- CdHgZn2Te2Se2 [P1]: HSE volume 28.9 Å^3/atom
- AgISrTe [P4/nmm, tetragonal]: PET-OMat-S (machine-learned potential) volume 32.7 Å^3/atom